## La2ScTe2S2 [I4/mmm, no. 139], neutral interstitial N atom (N_i), 35-atom supercell
r²SCAN+SOC results
mean density of states in a window of roughly ±0.4 eV centred on EF: 0.449 states/eV per atom